| compound | system | method | mean bond length around W [Å] |
|---|---|---|---|
| (Zn, W)-codoped w-GaN with Zn on 25% and W on 8.33% of cation sites | fully relaxed, single Ga32Zn12W4N48 SQS | r2SCAN+rVV10 | 1.874 |